Calculated properties

1. bismuth telluride chloride [P6_3mc]: r²SCAN (remark: signs depend on the cell's orientation) second-order nonlinear coefficient d33 23.7 pm/V, second-order nonlinear coefficient d31 1.05 pm/V
2. CdCuAgSiS4 [I-4]: r²SCAN (remark: signs depend on the cell's orientation) second-order nonlinear coefficient d31 7.46 pm/V, second-order nonlinear coefficient d14 4.91 pm/V
3. Ga2Sr2SiO7 [P2_1]: r²SCAN (remark: signs depend on the cell's orientation) second-order nonlinear coefficient d22 0.40 pm/V, second-order nonlinear coefficient d16 0.19 pm/V, second-order nonlinear coefficient d23 -0.13 pm/V, second-order nonlinear coefficient d14 0.02 pm/V
4. Ga2SbP [I-42d]: r²SCAN (remark: signs depend on the cell's orientation) second-order nonlinear coefficient d14 -105 pm/V
5. Cd2MgO3 [Cmc2_1]: r²SCAN (remark: signs depend on the cell's orientation) second-order nonlinear coefficient d33 -24.6 pm/V, second-order nonlinear coefficient d31 6.40 pm/V, second-order nonlinear coefficient d32 4.33 pm/V
6. Zn2AgBO4 [I-42m]: r²SCAN (remark: signs depend on the cell's orientation) second-order nonlinear coefficient d14 6.61 pm/V